Computed values

According to r²SCAN+rVV10 with HSE06 band edges, a HfS2/MoS2 heterobilayer (remark: this method failed a lab check: barrier for holes) has an E_v(MoS2) - E_v(HfS2) of 0.630 eV.